| Formula | System | Theory | Remark | Result |
|---|---|---|---|---|
| TaN(100) (cubic, clean, distorted) | Cl atom (bonded to Ta of the surface; one of 3 alike) of reacted SnCl4 (split into Cl2Sn (on Ta) and 2 × Cl (on Ta)), coverage 0.65 × 10¹⁴ cm⁻² | PBEsol ΔSCF on r2SCAN+rVV10 geometries | its lab check passed, but had no case like this; the thin slab distorts; the surface is metastable, as it has a lower form; the slab is probably too thin, so it may be 0.4 eV off; other products may be lower | Cl 2p3/2 core-level binding energy (CLBE, Fermi-level reference, aligned to one measured peak) 198.55 eV |
| bare (-111) surface of monoclinic HfO<sub>2</sub> | Cl atom (in ClOS; bonded to S, and to Hf of the surface) of reacted SOCl2 (split into ClOS (on Hf and O) and Cl (on Hf)), coverage 0.76 × 10¹⁴ cm⁻² | PBEsol ΔSCF on r2SCAN+rVV10 geometries | its lab check passed, but had no case like this; other products may be lower | E<sub>B</sub>(Cl 2p3/2) (adsorbate-free surface E<sub>vac</sub> = 0, calibrated to one experimental line) 204.13 eV |
| fluorinated wurtzite ZnO(10-10) slab, 11.9 F per nm² | Cl atom (bonded to 2 Zn of the surface) of reacted BCl3 (split into BCl2 (on O) and Cl (on Zn)), coverage 0.75 × 10¹⁴ cm⁻² | HSE06 ΔSCF on r2SCAN+rVV10 geometries | its lab check passed, but had no case like this; the surface is metastable, as it has a lower form; other products may be lower | E<sub>B</sub>(Cl 2p3/2) (adsorbate-free surface E<sub>vac</sub> = 0, calibrated to one experimental line) 205.85 eV |
| Ir(111), with a quarter layer of O in fcc hollows (2×2) | Cl atom (bonded to W; Cl-W 2.26 Å) of intact adsorbed WOCl4, coverage 0.98 per nm² | RPBE ΔSCF on r2SCAN+rVV10 geometries | its lab check passed, but had no case like this; partly dissociated, with a bond stretched by over 18%; at best metastable, as a reacted form is lower; a bond of the surface opens | Cl 2p3/2 core-level binding energy (CLBE, Fermi-level reference, aligned to one measured peak) 198.26 eV |
| pristine W(110) | Cl atom (bonded to Ta) of intact adsorbed TaCl5, coverage 0.88 × 10¹⁴ cm⁻² | RPBE ΔSCF on r2SCAN+rVV10 geometries | its lab check passed, but had no case like this; partly dissociated, with a bond stretched by over 18%; at best metastable, as a reacted form is lower; a charge-transfer final state, so the main line may lie higher | Cl 2p3/2 core-level binding energy (CLBE, Fermi-level reference, aligned to one measured peak) 198.34 eV |
| pristine Co(0001) | Cl atom (bonded to Al, and to 2 Co of the surface) of intact adsorbed AlMe2Cl, coverage 1.19 × 10¹⁴ cm⁻² | r2SCAN ΔSCF on r2SCAN+rVV10 geometries | its lab check passed, but had no case like this; partly dissociated, with a bond stretched by over 18%; at best metastable, as a reacted form is lower | Cl 2p3/2 core-level binding energy (CLBE, Fermi-level reference, aligned to one measured peak) 198.84 eV |
| α-quartz SiO<sub>2</sub>(10-10) with 7.6 vicinal OH/nm² | Cl atom (bonded to B; accepting an H bond from O; one of 3 alike) of intact adsorbed BCl3, coverage 0.76 × 10¹⁴ cm⁻² | r2SCAN ΔSCF on r2SCAN+rVV10 geometries | its lab check passed, but had no case like this | E<sub>B</sub>(Cl 2p3/2) (adsorbate-free surface E<sub>vac</sub> = 0, calibrated to one experimental line) 205.00 eV |
| 0.25 ML O(hcp)/Ru(0001)-(2×2) | Cl atom (bonded to Nb; one of 2 alike) of intact adsorbed NbCl5, coverage 0.99 × 10¹⁴ cm⁻² | r2SCAN ΔSCF on r2SCAN+rVV10 geometries | its lab check passed, but had no case like this | Cl 2p3/2 core-level binding energy (CLBE, Fermi-level reference, aligned to one measured peak) 197.54 eV |
| pristine TiN(100) | Cl atom (bonded to Ti of the surface) of the adsorbed product of the step ZrCl4 → ZrCl3* + Cl*, coverage 0.86 × 10¹⁴ cm⁻² | r2SCAN ΔSCF on r2SCAN+rVV10 geometries | its lab check passed, but had no case like this; the product may have lower forms | Cl 2p3/2 core-level binding energy (CLBE, Fermi-level reference, aligned to one measured peak) 198.07 eV |
| AlN(10-10), with one OH on each top Al and one H on each top N | Cl atom (in Cl5Si2; bonded to Si; one of 5 alike) of the adsorbed product of the step O-H* + Si2Cl6 → O-Si(SiCl3)Cl2* + HCl (SiCl3 = trichlorosilyl), coverage 1.08 per nm² | HSE06 ΔSCF on r2SCAN+rVV10 geometries | its lab check passed, but had no case like this; the surface is metastable, as it has a lower form; the product may have lower forms | E<sub>B</sub>(Cl 2p3/2) (adsorbate-free surface E<sub>vac</sub> = 0, calibrated to one experimental line) 204.84 eV |
| fluorinated (001) surface of monoclinic ZrO<sub>2</sub> with a bridging F coverage of 7.5 nm⁻² | Cl atom (bonded to Zr of the surface) of reacted SiMe3Cl (split into C3H9Si (on O) and Cl (on Zr)), coverage 0.93 × 10¹⁴ cm⁻² | PBEsol ΔSCF on r2SCAN+rVV10 geometries | its lab check passed, but had no case like this; other products may be lower | E<sub>B</sub>(Cl 2p3/2) (adsorbate-free surface E<sub>vac</sub> = 0, calibrated to one experimental line) 203.49 eV |